Calculated properties

At the HSE06 on r2SCAN geometries level, Cu_i at the Se-terminated core of the 30° Shockley partial in zinc selenide (F-43m) (Burgers vector 1/6⟨112⟩ on the (111) glide plane, line ∥ ⟨110⟩, lowest core energy found, defect spacing 16.0 Å along the line) (remark: not checked against measurements) shows a thermodynamically stable defect charge state at the core, midgap Fermi level of 1 e and a stable q (bulk site, EF − EV = Eg/2) of 1 e. According to r2SCAN+rVV10, a substrate-free ZrO2 film 6 cation layers thick, cut parallel to the (111) plane of the monoclinic P21/c crystal (clean surfaces, 2 Gd substituting for Zr and 1 O vacancy per 49 Å² cell, dopants in the surface cation layer) (remark: not checked against measurements; the k-mesh can miss a band edge; 4f levels left out) has an ionization energy of the surface near the dopants of 6.61 eV, an ionisation energy of the far face of 6.89 eV, an electron affinity of the surface near the dopants of 2.64 eV, an electron affinity of the far surface of 2.92 eV and a computed VBM–CBM gap (counting any surface states) of 4.0 eV. At the r2SCAN+rVV10//rev-vdW-DF2 level, the reaction SiH3CH3* → CH3* + SiH3* on Si-terminated NbSi2(10-12) precovered with 13.7 Si per nm² (1.53 nm² cell) (remark: the same calculation in rev-vdW-DF2 missed its lab check on clean surfaces' barriers; the layer has a lower arrangement that the search missed) shows a reaction barrier measured from the adsorbed reactant of 1.55 eV and an apparent activation energy relative to the gas-phase reactant of 1.19 eV. According to HISS, Zr on Ga's site in zinc-blende GaP (F-43m) (net spin 0 μB at charge +1 and 1 μB at charge 0) (remark: from an extrapolated curve; such barriers missed their lab check, and real ones can be far lower) has a classical e⁻ capture barrier (CCD curve crossing, q_initial = +1) of 2.05 eV. According to r2SCAN+rVV10, a supported W_4 cluster on bare m-WO3(001) (energetically preferred flat adsorption geometry) (remark: may include a change of the surface itself; an atom lies within the surface) has a minimum W–W distance within the cluster of 2.43 Å, a d_min(O_surf) of 1.94 Å, a total Bader charge of the cluster of 4.55 e, a μ_spin(cluster), Hirshfeld of 0.9 Bohr magnetons and an E_adh, frozen free-cluster reference (positive = bound) of 12.84 eV. At the r2SCAN ΔSCF on r2SCAN+rVV10 geometries level, a C atom (in C2H3O2; bonded to 2 O and C) of reacted acetic acid (split into C2H3O2 (on Al) and H (on O)) on clean (1-102)-oriented α-Al2O3 surface (surface coverage 0.82 nm⁻²) (remark: not checked against measurements; other products may be lower) shows an initial-state contribution to the C 1s core-level shift relative to C bonded to 2 O and C in gas-phase AcOH of 0.91 eV. At the DD-r2SCAN level, C on Ge's site next to P on Ge's site in diamond-cubic Ge (Fd-3m) (net spin 0 μB at charge +1 and 1 μB at charge 0) (remark: the pair isn't bound at some charges) shows a trap level Et − Ev (+/0) of 0.27 eV and a donor ionization energy (+/0) of 0.43 eV. At the harmonic transition-state theory on rev-vdW-DF2 level, the reaction HF* + O* → OH* + F* on Al/Cu-terminated η2-CuAl(001) (axes b < c < a) (remark: this method missed its lab check on barriers) shows a log10 of the forward rate constant in s⁻¹ at 200 °C, per site at unit coverages of 11.8, a log10 of the forward rate constant in s⁻¹ at 300 °C, per site at unit coverages of 12.0, a log10 of the forward rate constant in s⁻¹ at 400 °C, per site at unit coverages of 12.2 and a log10 of the site-normalized backward rate constant in s⁻¹ at unit coverages, 300 °C of -2.0.